Computed values

Task: estimate the r2SCAN+U result for orthorhombic Ag₂O₄Pu [No. 65].
Answer: closest Pu–O contact distance 1.76 Å and closest Ag–O contact distance 2.08 Å

Task: estimate the r2SCAN+rVV10 result for monoclinic GeSb₂TeY₄ [No. 10].
Answer: closest Y–Ge contact distance 2.94 Å, closest Y–Sb contact distance 3.02 Å and closest Y–Te contact distance 3.08 Å

Q: What does DFT-r2SCAN give for TaPd2Cu [I4/mmm]?
A: The dNN(Pd–Pd) is 2.73 Å and the closest Ta–Cu contact distance is 2.73 Å.

Task: estimate the DFT-r2SCAN result for monoclinic Bi₃CuS₅ [No. 12].
Answer: closest Cu–S contact distance 2.23 Å and closest Bi–S contact distance 2.57 Å